Simulation summary

Task: estimate the harmonic transition-state theory on RPBE//rev-vdW-DF2 result for CCH$_2$CH$_2$CCCHCHC* → CCH$_2$CH$_2$C* + CCHCHC* on Ru(0001).
Answer: log10 of the forward rate constant in s⁻¹ (200 °C) 6.6, log10 of the forward rate constant in s⁻¹ (300 °C) 7.8, log10 of the forward rate constant in s⁻¹ (400 °C) 8.6 and log10 of the backward rate constant in s⁻¹ (300 °C, per site at unit coverages) 2.6

Q: What does harmonic transition-state theory on r2SCAN+rVV10//rev-vdW-DF2 give for the surface step SiH$_4$* + Cl* → SiH$_3$* + HCl* on an Mo(110) slab carrying 8.9 preadsorbed Cl atoms per nm² (supercell area of 1.12 nm²) (remark: the same calculation in rev-vdW-DF2 missed its lab check on clean surfaces' barriers; an adsorbed state may be short-lived; it may split as it lands; a lower path, on which other bonds change too, may exist; only an estimate, as no saddle converged)?
A: The log10 of the forward rate constant in s⁻¹ (200 °C, per site at unit coverages) is -10.1, the log10 of the forward rate constant in s⁻¹ (300 °C, per site at unit coverages) is -6.5 and the log10 of the forward rate constant in s⁻¹ (400 °C, per site at unit coverages) is -4.0.